First-principles data

When boundary diffusion of P along the Σ5 (001) TGB in face-centered cubic Ir is calculated with PBEsol (remark: the same calculation in r2SCAN missed its lab check), the Em(P_Ir–V_Ir) along [310] is 1.64 eV, the Em(P_Ir–V_Ir) along [-130] is 1.39 eV, the migration energy of the P interstitial or interstitialcy along [310] is 1.74 eV and the migration energy of the P interstitial or interstitialcy along [-130] is 1.73 eV.